Simulation summary

m-ZrO2, hydrogen–yttrium complex (H_i–Y_Zr), charge -1, spin 1/2, about C1 symmetry, nucleus: Zr with 7 O at 2.08 to 2.26 Å, 3.24 Å from the atom with the most spin by DD-PBE0 on HSE06 geometries (remark: hardly checked against measurements for such a metal; this charge is never the stable one; the orbital term is left out, and may be large; the isotropic part lacks core polarization) -> Zr-91 spin-dipolar hyperfine constant A_dip (A∥ = A_iso + 2A_dip) -6.28 MHz